crystal; system; theory; remark; result
single Mo adatom on Ru(1 ML, pseudomorphic)/Ir(111); -; r²SCAN+rVV10; "not checked against measurements; the program warned about an electronic state; the added element's arrangement is assumed"; ΔE_hop, easy direction 0.588 eV
gaseous RhO; name: rhodium monoxide; PBE0-D3(BJ)//ωB97X-D3(BJ); the doublet is spin-contaminated, so the true gap may differ much; change in electronic energy from quartet to doublet 0.30 eV
clean RuAl(110); "C atom (bonded to 3 H and N; C-N 1.44 Å; one of 2 alike) of intact adsorbed Ti(NMe2)4, adsorption density 1.00 nm⁻²"; r²SCAN+rVV10; -; "smallest bonded C–H distance 1.09 angstrom; maximum bond distance r_max(C–H) 1.13 angstrom; perpendicular height above the outermost heavy atom of the adsorbate-free substrate 2.9 angstrom"
dangling bond on twofold Hf-coordinated O with H added near the interface between amorphous HfO2 and a WSe2 monolayer; 1.4 Å from interface 2 on the amorphous HfO2 side; HSE06+D3(BJ); "one site in one model; a lower structure may be missing; not checked against measurements"; passivation reaction energy (negative if exothermic) exchanging atoms with H2 molecules (Fermi level at mid-gap of monolayer WSe2) -1.10 eV
beta-Si3N4 (0001) surface, 6.0 NH2/nm² + 6.0 NH/nm²; "reaction N-SiH2Cl* + N2H4 → N-SiH2(NHNH2)* + HCl (co-reactant's ligand exchange; following N-H* + SiH2Cl2 → N-SiH2Cl* + HCl; the grafted Si is bonded to one NH of the surface), periodic surface cell, 1.50 nm²"; transition-state theory on r²SCAN+rVV10; "this method missed its lab check on barriers; the products lie above the transition state"; "log₁₀ of the first-order rate constant for reaction from the adsorbed state, in s⁻¹, at 300 °C 6.7; log₁₀ of the first-order rate constant for reaction from the adsorbed state, in s⁻¹, at 400 °C 7.3"
MeOH adsorbed on bare α-Al2O3(0001); coverage 0.73 × 10¹⁴ cm⁻², molecular state; r²SCAN+rVV10; -; adsorption energy E_ads (negative = exothermic) -1.62 eV
a-InGaO (In:Ga = 3:1); "H atom (of a hydroxyl; nearest O at 0.978 and 2.04 Å; its O has In at 2.17 Å (which has 5 O), In at 2.32 Å (6 O), In at 2.37 Å (6 O)) at interstitial H (charge -1; as a hydroxyl; nearest metals In at 2.6 Å, In at 2.7 Å, In at 2.8 Å, In at 2.9 Å and In at 3.1 Å)"; LAK on r²SCAN geometries; "such values missed their lab check, which had only other elements; a learned potential made the glass; it may ionize in a larger cell; metals trap two of the electrons, and in HSE06 such forms are almost never as stable as charge +1"; "nuclear quadrupole coupling constant C_Q of ²H 0.261 MHz; quadrupolar asymmetry 0.06"
a-InZnO (In:Zn = 1:3); "Zn atom (bonded to 4 O; to 3 O without the defect; 2.63 Å from the defect) at interstitial H (charge -1; as a hydroxyl; nearest metals Zn at 2.4 Å, Zn at 2.5 Å, Zn at 2.6 Å, Zn at 2.6 Å and Zn at 2.7 Å)"; HSE06 on r²SCAN geometries; "such values missed their lab check; a learned potential made the glass; it may ionize in a larger cell; metals trap two of the electrons, and in HSE06 such forms are almost never as stable as charge +1"; nuclear quadrupole coupling constant C_Q of ⁶⁷Zn 26.5 MHz